Within r2SCAN meta-GGA, VMgAgO4 [No. 82] (remark: without LO-TO splitting) is found to have a highest phonon wavenumber at q = 0 (without LO–TO splitting) of 859 cm^-1.

Within r2SCAN+U, NaFe2HP2O8 [No. 2] (remark: without LO-TO splitting) is found to have a highest phonon wavenumber at q = 0 (without LO–TO splitting) of 2976 cm^-1.

gallium(III) telluride (Ga2Te3) [No. 109] was studied in r2SCAN+rVV10 (remark: without LO-TO splitting), where its highest phonon wavenumber at q = 0 (without LO–TO splitting) equals 257 cm^-1.

BaYAuTe3 [P21/m] was studied in r2SCAN+rVV10 (remark: without LO-TO splitting), where its highest phonon wavenumber at q = 0 (without LO–TO splitting) equals 180 cm^-1.

Within r2SCAN meta-GGA, HgAsO3 [No. 162] (remark: without LO-TO splitting) is found to have a highest phonon wavenumber at q = 0 (without LO–TO splitting) of 744 cm^-1.

Within r2SCAN meta-GGA, Zr2PdCuF11 [No. 12] (remark: has imaginary modes; without LO-TO splitting) is found to have a highest phonon wavenumber at q = 0 (without LO–TO splitting) of 619 cm^-1.

Zn5Sr [No. 191] was studied in r2SCAN meta-GGA (remark: without LO-TO splitting), where its highest phonon wavenumber at q = 0 (without LO–TO splitting) equals 213 cm^-1.

VFeF6 [No. 148] was studied in r2SCAN+U (remark: without LO-TO splitting), where its highest phonon wavenumber at q = 0 (without LO–TO splitting) equals 601 cm^-1.

Within r2SCAN meta-GGA, PbCsPO4 [No. 62] (remark: without LO-TO splitting) is found to have a highest phonon wavenumber at q = 0 (without LO–TO splitting) of 1060 cm^-1.

Within r2SCAN+rVV10, MgBi2Se4 [No. 166] (remark: without LO-TO splitting) is found to have a highest phonon wavenumber at q = 0 (without LO–TO splitting) of 252 cm^-1.

Within r2SCAN meta-GGA, langasite-type lanthanum gallogermanate (remark: has imaginary modes; without LO-TO splitting) is found to have a highest phonon wavenumber at q = 0 (without LO–TO splitting) of 772 cm^-1.

NiSiSe3 [No. 12] was studied in r2SCAN+rVV10 (remark: without LO-TO splitting), where its highest phonon wavenumber at q = 0 (without LO–TO splitting) equals 476 cm^-1.

Ca2Co2B2P4O16(OH)2·4H2O [No. 2] was studied in r2SCAN+U (remark: has imaginary modes; without LO-TO splitting), where its highest phonon wavenumber at q = 0 (without LO–TO splitting) equals 3712 cm^-1.

Within r2SCAN+U, Fe5Na3O9 [No. 15] (remark: without LO-TO splitting) is found to have a highest phonon wavenumber at q = 0 (without LO–TO splitting) of 741 cm^-1.

Rb2GeS3 [C2/m] was studied in r2SCAN+rVV10 (remark: without LO-TO splitting), where its highest phonon wavenumber at q = 0 (without LO–TO splitting) equals 438 cm^-1.

Ti2GeSi [No. 11] was studied in r2SCAN meta-GGA (remark: without LO-TO splitting), where its highest phonon wavenumber at q = 0 (without LO–TO splitting) equals 451 cm^-1.

LaY3O6 [Ia-3] was studied in r2SCAN meta-GGA (remark: without LO-TO splitting), where its highest phonon wavenumber at q = 0 (without LO–TO splitting) equals 572 cm^-1.

Within r2SCAN+U, CeSrI4 [No. 15] (remark: without LO-TO splitting) is found to have a highest phonon wavenumber at q = 0 (without LO–TO splitting) of 133 cm^-1.

Within r2SCAN meta-GGA, rubidium magnesium phosphate (RbMgPO4) [No. 62] (remark: has imaginary modes; without LO-TO splitting) is found to have a highest phonon wavenumber at q = 0 (without LO–TO splitting) of 1168 cm^-1.

Ba3AlN3 [P63/m] was studied in r2SCAN meta-GGA (remark: without LO-TO splitting), where its highest phonon wavenumber at q = 0 (without LO–TO splitting) equals 700 cm^-1.

Within r2SCAN+rVV10, BiLa3S6 [No. 148] (remark: without LO-TO splitting) is found to have a highest phonon wavenumber at q = 0 (without LO–TO splitting) of 310 cm^-1.

GaBiO3 [No. 26] was studied in r2SCAN meta-GGA (remark: without LO-TO splitting), where its highest phonon wavenumber at q = 0 (without LO–TO splitting) equals 691 cm^-1.

Within r2SCAN+rVV10, AuBiS2 [No. 166] (remark: without LO-TO splitting) is found to have a highest phonon wavenumber at q = 0 (without LO–TO splitting) of 398 cm^-1.

C6H4Cl3CsN2O3 [No. 11] was studied in r2SCAN+rVV10 (remark: has imaginary modes; without LO-TO splitting), where its highest phonon wavenumber at q = 0 (without LO–TO splitting) equals 3638 cm^-1.